{"compound": "TiRu2AgAl2", "space_group": "Cmmm", "method": "r2SCAN", "calculated density [g/cm³]": 7.946, "average nearest-neighbour interatomic distance [Å]": 2.591, "cell parameter a [Å]": 4.371, "unit-cell parameter b [Å]": 12.57, "lattice constant c [Å]": 3.133, "avg. NN distance at the Ag site (8 neighbors) [Å]": 2.694}
{"compound": "tetragonal Al2CuTi", "space_group": "P4/mmm, no. 123", "method": "HSE06", "D(E) averaged from about 0.2 eV below to about 0.2 eV above EF [states/eV per atom]": 0.308, "average vF [10⁵ m/s]": 6.800}
{"compound": "monoclinic Au2SrBa4S7O", "space_group": "Cm, no. 8", "system": "+1.5% (100) biaxial strain", "method": "PBEsol", "lowest zone-center optical phonon frequency (negative if imaginary) [cm-1]": 41.69}
{"compound": "orthorhombic Ca3BaO4", "space_group": "Cmmm, no. 65", "method": "PBEsol", "average volume per atom [Å3/atom]": 15.4}
{"compound": "TaRh2Al", "space_group": "I4/mmm", "method": "r2SCAN", "resistivity ρ at 300 K [μΩ·cm]": 35.9}
{"compound": "ZnPdP", "space_group": "F-43m", "method": "MACE-MPA-0 (machine-learned potential)", "bulk elastic modulus [GPa]": 100}
{"compound": "tetragonal LaCa2Ba", "space_group": "P4/mmm, no. 123", "method": "MS1", "average volume per atom [Å3/atom]": 47.3}
{"compound": "orthorhombic MgCa", "space_group": "Cmmm, no. 65", "method": "PET-OMAD-S (machine-learned potential)", "average volume per atom [Å3/atom]": 30.1}